We ran GGA-PBEsol on rutile TiO2 with 2 Al for Ti and 1 O vacancy in 12 formula units (lowest arrangement found, stress-free, space group Pm, the ideal rutile cell's axes a ≤ b) (remark: not checked against measurements; undoped rutile TiO2 comes out much too soft; includes local shifts around the defects) and found that its average Ti polar off-centering along a is 0.004 angstrom, its average polar shift of Ti in the b direction is 0.004 angstrom and its average polar displacement of Ti along c is 0.038 angstrom.
When perovskite SrTiO3 with 1 Hf for Ti in 4 formula units ((001) film clamped to the lattice of SrVO3, space group P4, pseudocubic axes a ≤ b) is calculated with r2SCAN+rVV10 (remark: not checked against measurements; for one orientation of the dopants; omits the quantum motion that keeps real SrTiO3 non-polar; includes local shifts around the defects), the average Ti polar off-centering along a is 0.000 angstrom, the average polar shift of Ti in the b direction is 0.000 angstrom and the average polar displacement of Ti along c is 0.119 angstrom.
We ran LDA on SrTiO3 with the perovskite structure ((001) film at +2% biaxial strain, space group Ima2, pseudocubic axes a ≤ b) (remark: not checked against measurements; omits the quantum motion that keeps real SrTiO3 non-polar) and found that its average Ti polar off-centering along a is 0.103 angstrom, its average polar shift of Ti in the b direction is 0.102 angstrom and its average polar displacement of Ti along c is 0.000 angstrom.
When rutile TiO2 with 2 Te for Ti in 8 formula units (one quasi-random cell, stress-free, space group Cm, the ideal rutile cell's axes a ≤ b) is calculated with LDA (remark: not checked against measurements; undoped rutile TiO2 comes out much too soft; includes local shifts around the defects), the average Ti polar off-centering along a is 0.015 angstrom, the average polar shift of Ti in the b direction is 0.015 angstrom and the average polar displacement of Ti along c is 0.101 angstrom.
When Zr-substituted perovskite SrTiO3 (1 Zr on Ti sites per 4 formula units) (epitaxial (001) film, -2% in-plane biaxial strain, P4 symmetry, axes a_pc ≤ b_pc) is calculated with r2SCAN+rVV10 (remark: not checked against measurements; for one orientation of the dopants; omits the quantum motion that keeps real SrTiO3 non-polar; includes local shifts around the defects), the average Ti polar off-centering along a is 0.000 angstrom, the average polar shift of Ti in the b direction is 0.000 angstrom and the average polar displacement of Ti along c is 0.106 angstrom.
We ran LDA on a perovskite CaTiO3 supercell of 8 formula units with 2 O replaced by N and another 1 O removed (stress-free P1 cell, most stable ordering found, pseudocubic frame with a ≤ b ≤ c) (remark: not checked against measurements; includes local shifts around the defects) and found that its average Ti polar off-centering along a is 0.023 angstrom, its average polar shift of Ti in the b direction is 0.010 angstrom and its average polar displacement of Ti along c is 0.019 angstrom.
When Ba-substituted perovskite SrTiO3 (4 Ba on Sr sites per 8 formula units) (one quasi-random cell, (001) film at 0% biaxial strain, space group Cc, pseudocubic axes a ≤ b) is calculated with LDA (remark: not checked against measurements; for one orientation of the dopants; omits the quantum motion that keeps real SrTiO3 non-polar; includes local shifts around the defects), the average Ti polar off-centering along a is 0.048 angstrom, the average polar shift of Ti in the b direction is 0.048 angstrom and the average polar displacement of Ti along c is 0.052 angstrom.
When (In, Li) co-doped anatase TiO2 (1 In_Ti + 1 Li_i in 8 f.u.) (lowest-energy arrangement identified, unstressed, Cm, a ≤ b in the ideal anatase setting) is calculated with GGA-PBEsol (remark: not checked against measurements; includes local shifts around the defects), the average Ti polar off-centering along a is 0.016 angstrom, the average polar shift of Ti in the b direction is 0.000 angstrom and the average polar displacement of Ti along c is 0.009 angstrom.
When rutile TiO2 with 2 B_Ti and 1 V_O per 12-f.u. cell (space group P1, lowest-energy configuration sampled, fully relaxed at zero pressure, a ≤ b in the parent rutile frame) is calculated with r2SCAN+rVV10 (remark: not checked against measurements; the rutile cell is partly reconstructed; the rutile cell can't hold a distortion that may lower it; undoped rutile TiO2 comes out much too soft; includes local shifts around the defects), the average Ti polar off-centering along a is 0.054 angstrom, the average polar shift of Ti in the b direction is 0.035 angstrom and the average polar displacement of Ti along c is 0.039 angstrom.
When Hf-substituted perovskite SrTiO3 (1 Hf on Ti sites per 4 formula units) (epitaxial (110) film, 0% in-plane biaxial strain, P1 symmetry, axes a_pc ≤ b_pc) is calculated with r2SCAN+rVV10 (remark: not checked against measurements; for one orientation of the dopants; omits the quantum motion that keeps real SrTiO3 non-polar; includes local shifts around the defects), the average Ti polar off-centering along a is 0.046 angstrom, the average polar shift of Ti in the b direction is 0.047 angstrom and the average polar displacement of Ti along c is 0.064 angstrom.
We ran r2SCAN+rVV10 on (Ba, H) co-doped anatase TiO2 (1 Ba_Ti + 2 H_i in 16 f.u.) (minimum-energy configuration among those examined, symmetry C2, at zero applied stress, ideal anatase axes ordered a ≤ b) (remark: not checked against measurements; includes local shifts around the defects) and found that its average Ti polar off-centering along a is 0.024 angstrom, its average polar shift of Ti in the b direction is 0.024 angstrom, its average polar displacement of Ti along c is 0.000 angstrom and its polarization estimated from nominal ionic charges is 2.5 μC/cm2.
We ran LDA on rutile TiO2 with 2 Y for Ti and 1 O vacancy in 8 formula units (lowest arrangement found, (101) film clamped to the lattice of MoO2, space group P1, the ideal rutile cell's axes) (remark: not checked against measurements; undoped rutile TiO2 comes out much too soft; includes local shifts around the defects) and found that its average Ti polar off-centering along a is 0.075 angstrom, its average polar shift of Ti in the b direction is 0.081 angstrom, its average polar displacement of Ti along c is 0.000 angstrom and its polarization estimated from nominal ionic charges is 9.5 μC/cm2.
When rutile TiO2 with 2 Ga_Ti and 1 V_O per 8-f.u. cell (most stable candidate in the search, 0% biaxially strained (001) layer with Cm symmetry, rutile prototype axes with b ≥ a) is calculated with LDA (remark: not checked against measurements; functionals disagree on whether it's polar; undoped rutile TiO2 comes out much too soft; includes local shifts around the defects), the average Ti polar off-centering along a is 0.058 angstrom, the average polar shift of Ti in the b direction is 0.058 angstrom, the average polar displacement of Ti along c is 0.071 angstrom and the polarization estimated from nominal ionic charges is 12.1 μC/cm2.
We ran r2SCAN+rVV10 on a (100)-oriented TiO2/ZrO2 superlattice in the rutile structure (alternating 5 and 1 cation layers, zero stress, space group P2, axes of the ideal rutile cell) (remark: not checked against measurements; the rutile cell can't hold a distortion that may lower it; functionals disagree on how polar it is; undoped rutile TiO2 comes out much too soft) and found that its average Ti polar off-centering along a is 0.000 angstrom, its average polar shift of Ti in the b direction is 0.000 angstrom and its average polar displacement of Ti along c is 0.071 angstrom.
When rutile TiO2 with 1 Ca_Ti and 1 V_O per 8-f.u. cell (most stable of the configurations tested, unstressed, monoclinic Cm, axes as in ideal rutile with a ≤ b) is calculated with r2SCAN+rVV10 (remark: not checked against measurements; undoped rutile TiO2 comes out much too soft; includes local shifts around the defects), the average Ti polar off-centering along a is 0.013 angstrom, the average polar shift of Ti in the b direction is 0.013 angstrom, the average polar displacement of Ti along c is 0.005 angstrom and the polarization estimated from nominal ionic charges is 1.3 μC/cm2.
When perovskite CaTiO3 with 1 La for Ca and 1 Ga for Ti in 8 formula units (one quasi-random cell, stress-free, space group P1, pseudocubic axes a ≤ b ≤ c) is calculated with GGA-PBEsol (remark: not checked against measurements; includes local shifts around the defects), the average Ti polar off-centering along a is 0.003 angstrom, the average polar shift of Ti in the b direction is 0.007 angstrom and the average polar displacement of Ti along c is 0.032 angstrom.